Computed values

| Crystal | Symmetry | Method | Remark | Formation energy [eV per atom] |
|---|---|---|---|---|
| Sr2SnZrO6 (strontium tin zirconium oxide) | P4/mmm | GGA-PBE | - | -2.74 |
| CaCu5 intermetallic | P6/mmm | WC | doubtful: it includes the strain energy of another functional's geometry | -0.12 |